DFT results

Formula, Symmetry, Functional, Result
Pa2Li3NaTe6, "C2/m, No. 12", r2SCAN+rVV10, density of states effective mass for electrons 4.2 mₑ; effective conduction band density of states (300 K) 2.2e+20 cm^-3; energy separation to the next conduction band of the same spin 0.03 eV; m_h* (DOS) 22 mₑ; valence band effective density of states N_v at room temperature 2.6e+21 cm^-3; E(VB) − E(VB−1) in the spin channel of the valence-band maximum 0.03 eV
ZrH2I2Br2, "C2/m, No. 12", r2SCAN+rVV10, density of states effective mass for electrons 3.1 mₑ; effective conduction band density of states (300 K) 1.3e+20 cm^-3; gap to the next-higher conduction band 1.52 eV; hole effective mass 3.3 mₑ; m_h* (DOS) 7.5 mₑ; valence band effective density of states N_v at room temperature 5.2e+20 cm^-3
RbAg2SbS4, I-42m, r2SCAN+rVV10, density of states effective mass for electrons 0.26 mₑ; effective conduction band density of states (300 K) 3.3e+18 cm^-3; gap to the next-higher conduction band 2.10 eV; hole effective mass 0.63 mₑ; m_h* (DOS) 0.63 mₑ; valence band effective density of states N_v at room temperature 1.3e+19 cm^-3
Sr3TaP3O, Pnma, r2SCAN+rVV10, density of states effective mass for electrons 1.8 mₑ; effective conduction band density of states (300 K) 6.3e+19 cm^-3; gap to the next-higher conduction band 0.00 eV; hole effective mass 1.1 mₑ; m_h* (DOS) 1.7 mₑ; valence band effective density of states N_v at room temperature 5.5e+19 cm^-3
Pd3AgNa4O8, "C2/m, No. 12", r2SCAN, density of states effective mass for electrons 11 mₑ; effective conduction band density of states (300 K) 9.7e+20 cm^-3; energy separation to the next conduction band of the same spin 0.24 eV; hole effective mass 2.8 mₑ; m_h* (DOS) 4.8 mₑ; valence band effective density of states N_v at room temperature 2.6e+20 cm^-3
Ba3O2At2, C2/m, r2SCAN+rVV10, density of states effective mass for electrons 0.75 mₑ; effective conduction band density of states (300 K) 1.6e+19 cm^-3; gap to the next-higher conduction band 0.82 eV; hole effective mass 5.8 mₑ; m_h* (DOS) 11 mₑ; valence band effective density of states N_v at room temperature 9.5e+20 cm^-3
Na3SbTe3, P213, r2SCAN+rVV10, density of states effective mass for electrons 9.6 mₑ; effective conduction band density of states (300 K) 7.5e+20 cm^-3; gap to the next-higher conduction band 0.00 eV; hole effective mass 3.1 mₑ; m_h* (DOS) 13 mₑ; valence band effective density of states N_v at room temperature 1.2e+21 cm^-3
Nb2Tl5S4Br9, "Immm, No. 71", r2SCAN+rVV10, density of states effective mass for electrons 4.6 mₑ; effective conduction band density of states (300 K) 2.5e+20 cm^-3; gap to the next-higher conduction band 0.11 eV; hole effective mass 2.6 mₑ; m_h* (DOS) 7.1 mₑ; valence band effective density of states N_v at room temperature 4.7e+20 cm^-3
Sr2P6O17, "P2_1, No. 4", r2SCAN, density of states effective mass for electrons 0.52 mₑ; effective conduction band density of states (300 K) 9.5e+18 cm^-3; gap to the next-higher conduction band 0.74 eV; hole effective mass 29 mₑ; m_h* (DOS) 19 mₑ; valence band effective density of states N_v at room temperature 2.1e+21 cm^-3
NaRb2AsBr6, "P2_1/c, No. 14", r2SCAN+rVV10, density of states effective mass for electrons 0.95 mₑ; effective conduction band density of states (300 K) 2.3e+19 cm^-3; gap to the next-higher conduction band 0.00 eV; hole effective mass 3.8 mₑ; m_h* (DOS) 6.0 mₑ; valence band effective density of states N_v at room temperature 3.7e+20 cm^-3
Y2H2IBr3, "P3m1, No. 156", r2SCAN+rVV10, density of states effective mass for electrons 4.6 mₑ; effective conduction band density of states (300 K) 2.5e+20 cm^-3; gap to the next-higher conduction band 0.07 eV; hole effective mass 2.0 mₑ; m_h* (DOS) 4.4 mₑ; valence band effective density of states N_v at room temperature 2.3e+20 cm^-3
Mg2Si2AsP3, "C2, No. 5", r2SCAN, density of states effective mass for electrons 0.35 mₑ; effective conduction band density of states (300 K) 5.3e+18 cm^-3; gap to the next-higher conduction band 1.14 eV; hole effective mass 0.51 mₑ; m_h* (DOS) 0.49 mₑ; valence band effective density of states N_v at room temperature 8.7e+18 cm^-3
V2S3, "P2_1/m, No. 11", r2SCAN, density of states effective mass for electrons 4.9 mₑ; effective conduction band density of states (300 K) 2.7e+20 cm^-3; energy separation to the next conduction band of the same spin 0.00 eV; hole effective mass 1.8 mₑ; m_h* (DOS) 1.5 mₑ; valence band effective density of states N_v at room temperature 4.6e+19 cm^-3
MgMn4Ta4Nb4O24, P2, r2SCAN+U, density of states effective mass for electrons 7.0 mₑ; effective conduction band density of states (300 K) 4.7e+20 cm^-3; energy separation to the next conduction band of the same spin 0.00 eV; hole effective mass 4.7 mₑ; m_h* (DOS) 5.6 mₑ; valence band effective density of states N_v at room temperature 3.3e+20 cm^-3
Ca2Se3O8, "P-1, No. 2", r2SCAN, density of states effective mass for electrons 4.6 mₑ; effective conduction band density of states (300 K) 2.5e+20 cm^-3; gap to the next-higher conduction band 0.50 eV; hole effective mass 7.0 mₑ; m_h* (DOS) 9.5 mₑ; valence band effective density of states N_v at room temperature 7.4e+20 cm^-3
InSc2Na3Se6, "C2/m, No. 12", r2SCAN, density of states effective mass for electrons 1.6 mₑ; effective conduction band density of states (300 K) 5.1e+19 cm^-3; gap to the next-higher conduction band 0.76 eV; hole effective mass 0.90 mₑ; m_h* (DOS) 1.9 mₑ; valence band effective density of states N_v at room temperature 6.5e+19 cm^-3